Calculated properties

Pb2Ge2TeSe3 (space group Cm); DFT-PBE (remark: doubtful); energy of mixing ΔE_mix (reference states: Ge4TeSe3 and Pb4TeSe3, both in space group R3m) 2.250 meV atom⁻¹